Computed values

NbTaHf$_{2}$C$_{4}$(110) surface (Imma); r²SCAN; work function Φ 3.45 eV
TaHf$_{2}$Si$_{2}$(111) surface (P4/mbm); r²SCAN; work function Φ 4.25 eV
Ti4TaGe3 (I4/mcm), (101) surface; r²SCAN; work function Φ 3.89 eV
TiTa3Re4 (R-3m), (12-38) surface; r²SCAN; work function Φ 4.12 eV